{"formula": "theta-Al2O3", "case": "complex formed by F on the O site and the O vacancy, at the global minimum of its migration energy profile", "xc": "DFT-r2SCAN", "remark": "a doubtful electronic state; not checked against measurements", "lowest eigenvalue of the elastic dipole tensor in charge state +1, with the Fermi level at the VBM (positive for lattice expansion) [eV]": -4.6, "middle principal elastic dipole moment at charge +1, Fermi level at VBM (sign convention: positive expands the crystal) [eV]": -0.9, "highest elastic dipole principal value for the defect with charge +1, Fermi level at the top of the valence band (expansion positive) [eV]": 2.2}
{"formula": "hydroxylated anatase TiO2(001), with 4.7 terminal OH per nm², after adsorbing 3.1 HF per nm²", "case": "1.28 nm² cell", "xc": "r²SCAN+rVV10", "average Bader charge, before surface modification, on surface Ti atoms that receive 1 added F [e]": 2.32, "mean Bader charge of surface Ti bonded to 1 added F, after modification [e]": 2.36, "avg. Ti-O back bond length, surface before modification, intact bonds, surface Ti with 1 added F [Å]": 1.914, "mean d(Ti–O) of intact back bonds, post-modification, surface Ti with 1 added F [Å]": 1.921}
{"formula": "wurtzite-type AlN doped with magnesium on 8.33% of the cation sites and oxygen on 8.33% of the anion sites", "case": "relaxed lattice parameters and positions (zero stress), one Al44Mg4N44O4 SQS, no configurational averaging", "xc": "DFT-HSE06", "remark": "the same calculation in r2SCAN+rVV10 missed its lab check", "thickness-mode electromechanical coupling coefficient kt² [%]": 8.4}
{"formula": "the gas-phase dissociative ionization e⁻ + MnI → Mn⁺ + I + 2 e⁻", "xc": "ωB97M-V//ωB97X-D3(BJ)", "remark": "not checked against measurements; includes a large, rough spin-orbit shift", "thermochemical threshold E_th(0 K) [eV]": 9.53}
{"formula": "monoclinic Ga2O3", "case": "complex formed by F on the O site and the Ga vacancy, charge 0, spin 1, on the Ga site with 4 O at a mean 1.84 Å and the O site with 3 Ga at a mean 1.91 Å, about C1 symmetry, nucleus: O with 3 Ga at 1.86 to 2.01 Å, 4.91 Å from the atom with the most spin", "xc": "r²SCAN on HSE06 geometries", "remark": "in a test radical the isotropic part was over 25% off the all-electron value", "¹⁷O hyperfine coupling (A_xx + A_yy + A_zz)/3 [MHz]": -38.2, "¹⁷O dipolar hyperfine coupling T (A∥ = a_iso + 2T) [MHz]": -38.2}
{"formula": "Al–O bond rupture upon HF2⁻ attack on the Al-silicate model compound Al(OH)2(H2O)-OSi(OH)3 in aqueous media", "case": "plus 3 explicit H2O, etchant conc. 1 M, route beginning with attachment of the incoming group to the metal", "xc": "ωB97M-V/SMD//B3LYP-D4", "remark": "this method missed its lab check; includes the metal's uptake of water; the metal may hold too few waters; forms with a further bridge, which can be much lower, were left out", "electronic energy of the third intermediate relative to the separated reactants (with the bond whole and a new group other than water on the metal) [kJ/mol]": -134.6, "electronic energy change from the isolated reactants to the fourth TS (cleavage of the aluminum–oxygen bond) [kJ/mol]": -126.5, "ΔE_elec of the product complex vs. separated reactants [kJ/mol]": -146.4}
{"formula": "(Zn, Zr)-codoped w-Al0.75Sc0.25N with Zn on 8.33% and Zr on 8.33% of cation sites", "case": "cell and ions relaxed to zero stress, one Al28Sc12Zr4Zn4N48 SQS cell, single ferroelectric domain", "xc": "DFT-r2SCAN", "remark": "not checked against measurements", "e33 [C m⁻²]": 2.49, "e31 [C m⁻²]": -0.68, "e15 [C m⁻²]": -0.27, "thin-film piezoelectric stress constant e31,f (clamped) [C m⁻²]": -2.22}
{"formula": "amorphous SiO2 with an OH coverage of 4.1 nm⁻²", "case": "etch step (*O)SiF3 + HF(g) + HF(g) → *OH + HF(g) + SiF4(g) (HF breaking the last Si-O back bond, with a second HF as the proton's relay; once the site has reacted with 2 HF), initial first coordination shell of one Si: F at 1.57, 1.57, 1.57 Å and O at 1.59 Å, in-plane cell area 1.45 nm²", "xc": "ωB97M-V//r²SCAN+rVV10 with a CCSD(T) cluster correction", "remark": "r2SCAN+rVV10 missed its lab check on barriers; a higher saddle may lie on the way; a lower path may exist; one patch of a glass that a learned potential made; one site of one small amorphous model; the surface is metastable, as it has a lower form", "ΔE‡ relative to the adsorbed state [eV]": 1.50, "apparent activation barrier relative to the separated reactants [eV]": 0.32, "reverse barrier height referenced to the adsorbed products [eV]": 0.98, "effective activation energy E_a,eff (largest uphill climb from any state to a later one, desorption included) [eV]": 1.50}
{"formula": "Ge-I", "case": "complex formed by a substitutional P impurity and an interstitial O atom, at the measured lattice, charge +1, atom: P with 1 O at 1.57 Å and 3 Ge at 2.38 to 2.39 Å, part of the defect", "xc": "HSE06 ΔSCF on r²SCAN geometries", "remark": "such values missed their lab check, which had only other elements; one k-point can split like atoms by about 0.3 eV", "ΔE_B(P 2p) relative to P_Ge (q = +1) [eV]": 1.05}
{"formula": "the gas-phase dissociative ionization e⁻ + B(O)H → BH + O⁺ + 2 e⁻", "xc": "B2GP-PLYP-D3(BJ)//ωB97X-D3(BJ)", "remark": "not checked against measurements", "thermochemical threshold E_th(0 K) [eV]": 23.28}
{"formula": "surface formed by adsorbing 7.1 Cl per nm² on clean NiSi(010) (Miller indices in the Pnma cell whose shortest axis is b)", "case": "reaction HCl(g) → Cl(surface) + 1/2 H2(g), 1.13 nm² supercell", "xc": "rev-vdW-DF2//r²SCAN+rVV10", "remark": "not checked against measurements; a rebuilt layer, which a real surface needn't reach; the starting surface has a lower form", "integral reaction energy at this coverage, averaged from zero coverage [eV]": -1.15}
{"formula": "4H-SiC", "case": "Fe on the C site, site 2a, first coordination shell 4 × Si, average site–Si distance 1.89 Å", "xc": "DD-RSH-CAM", "remark": "this method missed its lab check", "most positive stable charge [e]": 3, "lowest stable net charge [e]": -1}
{"formula": "SiO2 on Si(001) (model 3)", "case": "Si dangling bond (backed by three Si, a model of the Pb1 centre) near the interface, 1.0 Å into the Si from interface 1, total charge 0, reaction: Si• + H2 → Si-H + H", "xc": "DFT-HSE06", "remark": "one path at one site in one model; this method missed its lab check", "forward barrier height [eV]": 1.22, "reverse barrier [eV]": 0.15, "energy of reaction (final minus initial state) [eV]": 1.07}
{"formula": "ZnTe", "sg": "F-43m, no. 216", "case": "slip by 1/2[1-10] on the (111) plane, shuffle set, 3% compressive strain normal to the slip plane, including work against the constant normal stress", "xc": "HSE06 on r²SCAN geometries", "remark": "not checked against measurements", "γ_usf, relaxed parallel as well as perpendicular to the slip plane [mJ/m²]": 638}
{"formula": "isolated slab with 8 metal-atom layers built from bulk ferroelectric Pca21 Hf0.5Zr0.5O2 in the (110) orientation", "case": "c-axis polarization, plane-by-plane Hf/Zr alternation, top and bottom each with 1 NH in place of O per 37 Å² cell", "xc": "HSE06 on r²SCAN+rVV10 geometries", "remark": "not checked against measurements; sensitive to the arrangement of H; the k-mesh can miss a band edge", "mean electron affinity χ of the two faces, referenced to the bulk conduction band minimum [eV]": 0.98}
{"formula": "substrate-free HfO2 film 8 cation layers thick, cut parallel to the (100) plane of the tetragonal P42/nmc crystal", "case": "hkl in the 3.6 × 3.6 × 5.2 Å cell setting, 3 H2O/37 Å² adsorbed on each face", "xc": "r²SCAN on r²SCAN+rVV10 geometries", "remark": "not checked against measurements; it may have no barrier to the lower form; only metastable", "E − E_ref (ref.: bulk monoclinic P21/c with isolated H2O at 0 K) [meV per cation]": 75.0}
{"formula": "NiCl2 (10-14) surface", "case": "reaction Ni(PMe3)* + PMe3(g) → Ni(PMe3)2* at a top Ni atom (originally bonded to 5 Cl), 1.44 nm² supercell", "xc": "RPBE//r²SCAN+rVV10", "remark": "not checked against measurements; another spin state is close in energy; its electronic state is in doubt", "reaction energy for uptake of the ligand [eV]": 0.19}
{"formula": "zinc-blende GaP", "sg": "F-43m", "case": "Sn on Ga's site, with the pure elements as reservoirs", "xc": "rev-vdW-DF2 with HSE06 band edges", "remark": "not checked against measurements", "midgap formation energy [eV]": 1.39, "thermodynamically stable charge state at E_F = E_VBM + E_g/2 [e]": 1}
{"formula": "the gas-phase oxidative addition PtCl2(CO) + N2H4 → Pt(NH2)2Cl2(CO)", "xc": "r²SCAN-D4//ωB97X-D3(BJ)", "remark": "the same calculation in ωB97M-V missed its lab check on transition metals' reaction enthalpies", "298 K reaction enthalpy [kJ/mol]": -55.6}
{"formula": "AlH2Cl on the (0001) surface of ruthenium", "xc": "detailed balance with unit sticking on r²SCAN+rVV10//rev-vdW-DF2", "remark": "the same calculation in rev-vdW-DF2 missed its lab check on binding energies", "log₁₀ of the desorption rate coefficient in s⁻¹ at 200 °C": -26.2, "log₁₀ of the desorption rate coefficient in s⁻¹ at 300 °C": -18.8, "log₁₀ of the desorption rate coefficient in s⁻¹ at 400 °C": -13.6}
{"formula": "gas-phase dissociative electron attachment e⁻ + Mn(MeCp)(CO) → Mn(MeCp)⁻ + CO", "xc": "PBE0-D3(BJ)//ωB97X-D3(BJ)", "remark": "not checked against measurements", "thermochemical threshold E_th(0 K) [eV]": 0.30}
{"formula": "amorphous InGaZnO4 of low density (4.75 g/cm³)", "case": "Zn atom (bonded to 4 O; 3.76 Å from the defect) at interstitial H (charge +1; as a hydroxyl; nearest metals Ga at 2.2 Å, Zn at 2.3 Å, Zn at 2.4 Å, In at 3.1 Å and Ga at 3.1 Å)", "xc": "DFT-r2SCAN", "remark": "such values missed their lab check; a learned potential made the glass; includes a lasting rearrangement of the glass", "⁶⁷Zn quadrupole coupling constant (C_Q) [MHz]": 42.6, "EFG tensor asymmetry": 0.85}
{"formula": "reaction Ir(Me-amd)(CO)* → Ir(CO)* + Me-amd* on Al/Ir-terminated IrAl(110)", "case": "Me-amd: N,N'-dimethylacetamidinate", "xc": "RPBE//rev-vdW-DF2", "activation energy (E_a) relative to the adsorbed reactant state [eV]": 0.45}
{"formula": "the transition state of the gas-phase oxidative addition Pt(CH2CHCH2)2 + HI → PtH(CH2CHCH2)2I", "case": "singlet path", "xc": "ωB97X-D3(BJ)", "breaking I–H bond length [Å]": 1.98, "I–H Mayer BO (bond being broken)": 0.44, "distance between the Pt and I atoms of the bond being made [Å]": 2.84, "Mayer bond order of the incipient Pt···I bond": 0.43, "distance between the Pt and H atoms of the bond being made [Å]": 1.64, "Mayer bond order of the incipient Pt···H bond": 0.49}
{"formula": "amorphous In-Zn-O with In:Zn = 1:3", "case": "Zn atom (bonded to 4 O at 1.90 to 2.12 Å), quenched structure 4, no defects", "xc": "LAK on r²SCAN geometries", "remark": "such values missed their lab check; a learned potential made the glass", "⁶⁷Zn quadrupole coupling constant (C_Q) [MHz]": 24.4}
{"formula": "single Cu adatom on Cu(111) with a 3:1 Cu:Pt mixed surface layer", "xc": "transition-state theory on PBEsol with r²SCAN+rVV10's prefactor", "remark": "not checked against measurements; the added element's arrangement is assumed; only a scale, as the barrier is under 3 kT", "jump rate per path along the easiest diffusion direction at 250 °C [s⁻¹]": 1.9e+11, "jump rate per path along the easiest diffusion direction at 400 °C [s⁻¹]": 3.4e+11}
{"formula": "rutile-type TiO2", "case": "(100) film strained 25% of the way to the lattice of WO2, space group C2, the ideal rutile cell's axes", "xc": "DFT-PBEsol", "remark": "not checked against measurements; its symmetry isn't settled", "unit-cell dimension a [Å]": 4.580, "b-axis lattice constant [Å]": 4.667, "lattice constant c [Å]": 2.897, "V_cell/Z [Å³]": 30.96}
{"formula": "a-InGaZnO (In:Ga:Zn = 2:3:1)", "case": "In atom (bonded to 6 O; to 5 O without the defect; 2.76 Å from the defect) at interstitial H (charge -1; as a hydroxyl; nearest metals Zn at 2.5 Å, Ga at 2.6 Å, In at 2.8 Å, In at 2.9 Å and In at 3.0 Å)", "xc": "HSE06 on r²SCAN geometries", "remark": "such values missed their lab check, which had only other elements; a learned potential made the glass; metals trap two of the electrons, and in HSE06 such forms are almost never as stable as charge +1; includes a lasting rearrangement of the glass", "QCC C_Q for In-115 [MHz]": -117}
{"formula": "aqueous cleavage of the B-O bond of [B(OH)F2-OSiH3]⁻ (a cluster model of borosilicate glass) by HF with H3O⁺", "case": "3 further explicit waters, etchant at 1 mol/L, its parts already together, dissociative path", "xc": "PBE0-D3(BJ)/SMD//B3LYP-D4", "remark": "this method missed its lab check", "free energy of the pre-reaction complex with respect to the isolated reactants at 25 °C [kJ/mol]": -7.0, "Gibbs energy of the first transition state relative to the separated reactants (B-O breaks and 2 H transfers, 25 °C) [kJ/mol]": 40.6, "ΔG(intermediate) vs. separated reactants (bond broken, site left vacant, 25 °C) [kJ/mol]": 34.1, "ΔG of the product complex vs. separated reactants (25 °C) [kJ/mol]": -20.4}
{"formula": "polar orthorhombic (Pca21) Hf0.5Zr0.5O2 with Fe on 18.8% of the cation sites and compensating vacancies on 4.69% of the O sites", "case": "stress-free, one quasi-random Hf13Zr13Fe6O61 cell, uniform polarization reversal through the tetragonal structure", "xc": "DFT-r2SCAN", "remark": "not checked against measurements; an electronic state is unsure; the tetragonal structure is no minimum here, so the path may pass by others", "ferroelectric switching barrier [meV per formula unit]": 36.9, "energy of the polarization-reversed state with respect to the starting state, for a fixed dopant arrangement [meV per formula unit]": 13.2, "c-axis spontaneous polarization, half the polarization change on switching [μC/cm²]": 41.5}
{"formula": "a-InGaZnO (In:Ga:Zn = 5:1:3)", "case": "O atom (bonded to 2 In and 2 Zn; to 1 In and 2 Zn without the defect; 3.79 Å from the defect) at an O vacancy (charge 0; the missing O was bonded to 4 In; nearest metals In at 1.7 Å, In at 1.9 Å, In at 2.1 Å, In at 2.6 Å and Zn at 3.2 Å)", "xc": "DFT-r2SCAN", "remark": "such values missed their lab check; a learned potential made the glass; it may ionize in a larger cell", "oxygen-17 quadrupolar coupling C_Q [MHz]": -1.60, "EFG tensor asymmetry": 0.40}
{"formula": "bimolecular gas-phase exchange RhCl(PF3)2 + Si2H6 → RhH(PF3)2 + SiH3SiH2Cl", "xc": "ωB97X-D3(BJ)", "d(Rh–H) of the new bond in the first product [Å]": 1.63, "BO_Mayer(Rh–H) of the new bond in product 1": 0.71, "Hirshfeld atomic charge of rhodium in product 1 [e]": 0.07, "Si–Cl internuclear separation for the new bond in the second-listed product [Å]": 2.06, "Si-Cl Mayer BO (bond formed, product 2)": 1.11, "Hirshfeld net atomic charge on the silicon atom at the site of reaction in the second product [e]": 0.25}